DFT results

Na2Mg3Pb2 (P4_2/mcm) / r²SCAN / E_form: -0.21 eV/atom
PmScSiO5 (C2/c) / r²SCAN / E_form: -3.56 eV/atom
PtTiS2 (P3m1) / r²SCAN / shear elastic modulus: 26 GPa / modulus of elasticity in tension: 73 GPa
NaLiS (Pnma) / r2SCAN+rVV10 / net magnetic moment μ: 0.00 μ_B/atom
tetragonal LiYO2(100) surface (I4_1/amd) / r²SCAN / specific surface energy: 0.95 J/m^2
Hf2O3Se (C2/m) / r2SCAN+rVV10 / ρ_calc: 9.07 g cm⁻³ / E_hull (compound itself excluded from the hull): 52 meV/atom / E_coh: 7.34 eV/atom
AsF5 (arsenic pentafluoride) (P6_3/mmc) / r2SCAN+rVV10 / ρ_calc: 3.43 g cm⁻³ / E_hull (compound itself excluded from the hull): -334 meV/atom / E_coh: 3.50 eV/atom
Ag9Cu3Au4Te6S2 (R3), without spin polarization / r2SCAN+rVV10 / bulk modulus K: 48 GPa
Cs2AuBi (P4_2/m) / HSE / computed direct band gap: 1.32 eV / bandgap calculated with spin–orbit coupling (SOC): 1.22 eV
La2Co3O7 (P2_1) / HSE / computed bandgap energy: 1.97 eV
Fe3CoB3 (Cmcm) / r²SCAN / E_form: -0.21 eV/atom
Ag4Cu5O10 (P2/m) / r²SCAN / volume per atom: 12.6 Å³/atom
La4NiTi2N7 (Immm), double counting: fixed, bands: r2scan, kelvin: 600 / r2SCAN+DMFT at 600 K with a fixed double counting, paramagnetic / paramagnetic DMFT band gap: 0.0 eV / maximum persistent local magnetic moment along one axis in the paramagnetic state (DMFT): 0.31 μB / largest equal-time local moment along one axis in DMFT: 1.08 μB
Cr3MnAl2 (P4mm) / GGA-PBEsol / ρ_calc: 6.14 g cm⁻³ / N(E_F): 0.66 per eV per atom
Na3BO3 (trisodium borate) (P2_1/c), (10-2) slab / r²SCAN / E_vac − E_VBM: 3.83 eV
Sc3MnC4 (Immm) / GGA-PBEsol / shear elastic modulus: 135 GPa / modulus of elasticity in tension: 326 GPa